Simulation summary

Q: What does HSE06 give for interstitial-type N defect near the boundary of a SiO2 layer on Si3N4 (in amorphous SiO2, 5.6 Å from interface 1, coordinated by 1 O and 1 Si in charge state 0 and by 1 O and 2 Si in charge state -1) (remark: one site in one model; this method missed its lab check)?
A: The thermodynamic charge-state transition energy (0/-1) measured from the valence band top of amorphous Si3N4 is 2.63 eV, the trap level (0/-1) below EC of a-Si3N4 is 1.82 eV, the thermodynamic charge-state transition energy (0/-1) measured from the valence band top of amorphous SiO2 is 5.02 eV and the trap level (0/-1) below EC of a-SiO2 is 2.46 eV.